Calculated properties

Ag4PdSn (space group C2) / DFT-PBEsol (remark: doubtful) / mixing enthalpy with respect to R32 Pd5Sn and R32 Ag5Sn -15.68 meV/atom